With transition-state theory on r2SCAN+rVV10, we obtain for MoOCl4 adsorbed on a full inhibitor layer of aniline (bound by aniline + OH* → C6H6N* + H2O; 4.5 per nm²) on amorphous Al$_2$O$_3$ with 7.2 OH/nm² (1.11 nm² cell, gas at 10 Pa) (remark: not checked against measurements; one patch of a glass that a learned potential made; the adsorbed precursor is ionized, so this holds only at about one per cell; the slab has a lower form; with estimated vibrations) a log10 of the equilibrium fractional coverage by the intact molecule at 400 °C, ignoring reactions of -7.5. With transition-state theory on ωB97M-V//r2SCAN+rVV10, we obtain for (2,4-dimethylpentadienyl)(ethylcyclopentadienyl)ruthenium adsorbed on a full inhibitor layer of acetic acid (bound by AcOH + OH* → C2H3O2* + H2O; 0.7 per nm²) on methyl-functionalized amorphous SiO$_2$ (model of SiOCH) with 2.8 Si-CH$_3$/nm² and 1.4 OH/nm² (1.45 nm² cell, gas at 10 Pa) (remark: not checked against measurements; one patch of a glass that a learned potential made; the slab may have a lower form; with estimated vibrations) a log10 of the equilibrium fractional coverage by the intact molecule at 250 °C, ignoring reactions of -8.4.